formula; system; theory; remark; transition level above valence band of amorphous In2O3 (+6/+2) [eV]
an In vacancy with added 3 H near the interface of amorphous HfO2 on amorphous In2O3; 3.0 Å into the amorphous In2O3 from interface 1; r2SCAN meta-GGA; "one site in one model; the glass itself may hold the carrier; includes a wider rearrangement of the stack; an unsure charge correction; the same calculation in HSE06 missed its lab check"; 0.45